First-principles data

Q: What does DFT-HSE06 give for a near-interface V_As–H defect at Al2O3 on the cation-terminated In0.5Ga0.5As(001) surface (4.9 Å into the In0.5Ga0.5As from interface 1, the upper cation-terminated (001) face of In0.5Ga0.5As against Al2O3) (remark: one site in one model; shallow levels aren't counted)?
A: The stable charge with the Fermi level at the VBM of In0.5Ga0.5As is 2 e and the stable charge with the Fermi level at the CBM of In0.5Ga0.5As is 0.00 e.